DFT results

The (1 0 0) surface of anti-K2NiF4-type Sr4Sb2O (7.4 Å thick film) was studied in PBE+D4, where its vacuum work function equals 3.01 eV. A 2D sheet of HfSeTe was studied in PBEsol (remark: doubtful), where its vacuum work function equals 4.86 eV.